Computed values

We ran r2SCAN on HSE06 geometries on the O_{P}-O_{P} complex in InP (charge +1, spin 1/2, about Cs symmetry, nucleus: In with 1 O at 2.43 Å and 2 P at 2.62 Å, with the most spin) (remark: this charge is never the stable one) and found that its spin density integrated over the atom's Voronoi cell is 0.333 electrons.
When Na on Bi's site in rhombohedral Bi2Se3 [R-3m] (with the pure elements as reservoirs) is calculated with rev-vdW-DF2 with HSE06 band edges (remark: not checked against measurements), the defect formation enthalpy with the Fermi energy at midgap is -0.35 eV and the defect charge state q (E_F at midgap) is -2 e.
When Re on Hf's site in HfO2 [Pca21] is calculated with DD-RSH-CAM (remark: a further charge may be stable), the minimum stable charge state is -5 e.
We ran r2SCAN+rVV10//rev-vdW-DF2 on the reaction Zr(C2H5)CpCl2* → ZrCpCl2* + C2H5* on Al-terminated D023-ZrAl3(110) (remark: this method puts whole depositions too far uphill; a bond is so stretched that an adsorbate may be little more than its pieces) and found that its reaction energy at infinite separation of the adsorbed species is -0.48 eV.
We ran HSE06 at r2SCAN's lattice on the H_{i}-V_{Sn} complex in alpha-SnO (charge -1, C1 but nearly Cs symmetry, local vibrational mode: the 2nd highest of 3, a bend or wag of H across its bond to O) and found that its vibrational frequency in the harmonic approximation is 783 cm⁻¹.
When the La_{Zr}-C_{O} complex in monoclinic ZrO2 [P2_1/c] (in its lowest form at each charge) is calculated with DFT (r2SCAN) (remark: not checked against measurements), the acceptor ionization energy (0/-) is 2.53 eV, the linear pressure coefficient of ε(0/-1) − E_VBM is -9 meV/GPa and the linear pressure coefficient of E_CBM − ε(0/-1) is 10 meV/GPa.
We ran rev-vdW-DF2 on H ingress at the Si-terminated (011) face of PtSi (axes b < a < c, the most weakly bound atom of an adsorbed layer of 10.1 H atoms/nm² (8 per cell), with the others left on the surface, from its most stable site on the surface to that up to 2.37 Å deep) (remark: not checked against measurements; metastable, as a structure with two adatoms bonded lies lower) and found that its E_a (overall, without ZPE) is 1.37 eV, its ΔE_ZPE (transition state minus initial state) is -0.02 eV and its ν_0(300 °C) is 6.6e+12 s⁻¹.
When Ni on Ti's site in rutile TiO2 [P42/mnm] (net spin 2 μB at charge +2 and 1 μB at charge +1) is calculated with DD-r2SCAN (remark: the same atoms are lower as another defect; the spin is unsure; one charge is never the lowest (negative U); depends on the cell's size), the mass-weighted displacement ΔQ between charge states +2 and +1 is 3.10 amu^½ Å and the max. atomic displacement, +2/+1 is 0.20 angstrom.
We ran DFT (r2SCAN) on the recoil ejection of Cl from the surface of HCl-treated Si(110) (starting termination of one H per top Si, uptake of 1.6 HCl per nm²) (kick along the outward normal to the Cl atom, which has 1 Cl-Si bond to the surface and is outermost, 1.25 nm² cell at 0 K) (remark: this method missed its lab check on differences between elements' cohesive energies) and found that its unrelaxed removal energy of neutral Cl (all atoms fixed) is 4.47 eV.
When a free-standing (010) slab of monoclinic (P21/c) Hf0.5Zr0.5O2 with 6 cation layers (Hf and Zr in alternate planes, with 2 × (O replaced by 2 F) on each face per 27 Å² cell) is calculated with one-shot HSE06 on r2SCAN+rVV10 orbitals and geometries (remark: not checked against measurements; the k-mesh can miss a band edge), the ionisation potential referenced to the higher of the two faces' vacuum levels is 9.85 eV, the E_vac − E_VBM at the surface with the lower E_vac is 9.02 eV, the E_EA on the high-vacuum-level side of the film is 4.23 eV and the electron affinity relative to the lower of the film's two vacuum levels is 3.40 eV.
We ran LC-ωPBE-D3(BJ)/SMD//B3LYP-D4 on H3PO4-mediated hydrolytic scission of the Si–O bond in aqueous Si(OH)3-OAl(OH)2(H2O) (a molecular model of aluminum silicate) (3 further explicit waters, etchant at 1 mol/L, an alternative to the lowest path found, associative path) (remark: this method missed its lab check; the metal has fewer neighbors than in many solids, so may react far more easily than its film; the metal may hold too few waters; forms with a further bridge, which can be much lower, were left out) and found that its Gibbs free energy barrier at 25 °C (largest rise from the reactants or any preceding minimum) is 88.9 kJ mol⁻¹.
When a C atom (in CH3O; bonded to 3 H and O) of reacted MeOH (split into CH3O (on Al) and H (on O)) on pristine am-Al2O3 surface (coverage 0.90 per nm²) is calculated with r2SCAN ΔSCF on r2SCAN+rVV10 geometries (remark: not checked against measurements; one small patch, and a learned potential made the glass; other products may be lower), the C 1s BE shift referenced to C with 3 H and one O as bonded neighbours in methanol vapour is -0.74 eV, the initial-state part of the C 1s shift (relative to C bonded to 3 H and O in gaseous MeOH) is 0.32 eV and the final-state (screening) part of the C 1s shift (relative to C bonded to 3 H and O in gaseous MeOH) is -1.06 eV.
When the reaction HCOOH* → CHOH* + O* on Ru(0001) precovered with 1.3 dmbd per nm² (1.59 nm² cell, dmbd: 2,3-dimethylbutadiene) is calculated with optB88-vdW//rev-vdW-DF2 (remark: the same calculation in rev-vdW-DF2 missed its lab check on clean surfaces' barriers; any barrier to entering the layer is left out), the transition-state energy referenced to the vapour-phase reactant is -0.25 eV.
When an O atom (neighbours Ga at 1.79 Å (which has 4 O), Ga at 1.96 Å (5 O), Zn at 1.97 Å (4 O)) in amorphous gallium zinc oxide with an atomic Ga:Zn ratio of 5:1 (defect-free, quenched sample 8, 1 eV broadening, energy scale calibrated to ZnO's measured peak) is calculated with r2SCAN with a full core hole (remark: such values missed their lab check; a learned potential made the glass), the O K-edge onset energy (σ = 0.25 Mb) is 532.49 eV, the center of gravity of the O K-edge absorption from 528 to 548 eV is 538.54 eV, the O K-edge XANES peak energy (peak 1 of 2) is 534.2 eV and the absorption peak position E_peak at the O K edge (peak 2 of 2) is 538.8 eV.
We ran CCSD(T) with measured sublimation enthalpies on conversion of one WCl6(g) with 6 HI(g) to W(s), releasing 3 I2(g) and 6 HCl(g) and found that its heat of reaction at 298 K (ΔH) is 0.45 eV.
When an O atom (in a molecule with no bond to the surface; bonded to H and C; accepting an H bond from O, donating an H bond to O) of intact adsorbed iPrOH on α-quartz SiO2(0001) with 9.7 geminal silanols per nm² (coverage 0.70 per nm²) is calculated with PBEsol ΔSCF on r2SCAN+rVV10 geometries (remark: its lab check passed, but had no case like this), the O 1s BE (vs. E_vac of the adsorbate-free surface, one-point calibration to experiment) is 538.25 eV and the ΔBE(O 1s) vs. the substrate peak is 0.27 eV.
We ran r2SCAN with semicore states on a Zn atom (bonded to 4 O at 1.95 to 2.02 Å) in amorphous In-Zn oxide (In:Zn = 1:2) (defect-free, quenched sample 4) (remark: such values missed their lab check; a learned potential made the glass) and found that its QCC C_Q for Zn-67 is -11.2 MHz.
When an In atom (neighbours O at 2.09, 2.16, 2.21, 2.24 and 2.25 Å; H at 1.97 Å; nearest metal In at 3.19 Å; 1.97 Å from the defect) at an O vacancy with one H 3.7 Å away (charge 0; as H on metal; the missing O was bonded to 2 In and 1 Ga; the metals nearest to the vacant site are In at 2.0 Å, Zn at 2.2 Å, Zn at 2.6 Å, Zn at 2.7 Å and Ga at 2.9 Å) in a-InGaZnO4 (cooling rate 270 K/ps) is calculated with LAK on r2SCAN geometries (remark: a learned potential made the glass; it may ionize in a larger cell), the integrated s spin density within the atom's PAW sphere is 0.001 electrons, the p-orbital spin population in the atom's PAW sphere is 0.003 electrons and the d-orbital spin population in the atom's PAW sphere is 0.002 electrons.
When interstitial O in non-crystalline In2O3 (mean over sites, Fermi level at the conduction band minimum, against ½O2) is calculated with DD-PBE0 (remark: a learned potential made the glass; not checked against measurements, and a related check on crystals missed), the charged-state formation energy (q = -2) is -0.86 eV.
When SiH3CH3 on Si-terminated C54 TiSi2(111) with preadsorbed N(CH3)2 (3.7 nm⁻²) (1.36 nm² cell) is calculated with rev-vdW-DF2 (remark: this method missed its lab check on clean surfaces; it binds differently on the clean surface), the shift in adsorption energy vs. the clean surface (positive if weaker) is 0.13 eV.
When an O atom (bonded to 2 In and 1 Ga; to 3 Ga without the defect; 2.49 Å from the defect) at an O vacancy with one H 2.1 Å away (charge -1; as H on metal; the missing O was bonded to 3 Ga; the metals nearest to the vacant site are Ga at 1.7 Å, In at 1.7 Å, Ga at 2.7 Å, Ga at 3.3 Å and Ga at 3.4 Å) in amorphous indium gallium oxide with an atomic In:Ga ratio of 1:1 is calculated with DFT (r2SCAN) (remark: not checked against measurements; a learned potential made the glass; metals trap two of the electrons, and in HSE06 such forms are almost never as stable as charge +1; includes a lasting rearrangement of the glass; without the cell's charged background, about 0.2 eV higher per unit of positive charge; with the core hole its sign may differ), the initial-state O 1s core-level binding energy shift relative to the O average in the defect-free film is -0.50 eV and the O 1s binding energy shift in the initial-state approximation, relative to the same atom without the defect is -0.66 eV.
When the adsorbed product of the step SiH3* → SiH2* + H* (earlier: SiH4 dissociates at its bond to H) on bare (111)-oriented aluminum surface (coverage 0.91 per nm²) is calculated with r2SCAN on r2SCAN+rVV10 geometries (remark: the product may have lower forms), the adsorbate-modified work function is 4.42 eV.
We ran r2SCAN on HSE06 geometries on the point defect Pt_{Al} in AlN (charge -1, spin 1, about Cs symmetry, nucleus: Pt with 4 N at 2.11 to 2.17 Å, part of the defect and with the most spin) (remark: transition-metal guests' couplings missed their lab check; the orbital term is left out, and may be large; in a test radical the isotropic part was over 25% off the all-electron value) and found that its anisotropic ¹⁹⁵Pt hyperfine coupling constant b (A∥ = a + 2b) is -85.8 MHz.
When the reaction O-SnCl3* + H2O → O-SnCl2(OH)* + HCl (co-reactant's ligand exchange; following O-H* + SnCl4 → O-SnCl3* + HCl; the grafted Sn is bonded to one O and two OH of the surface) on β-Ga2O3(010), hydroxylated, terminal OH 5.8 nm⁻², bridging OH 5.8 nm⁻² (1.37 nm² cell) is calculated with ωB97M-V//r2SCAN+rVV10 (remark: not checked against measurements), the precursor-state adsorption energy before reaction (negative = bound) is -0.87 eV, the net reaction energy including product desorption, from separated reactants to separated products is 0.63 eV and the reaction energy at the most stable site found, from separated reactants to separated products is 0.33 eV.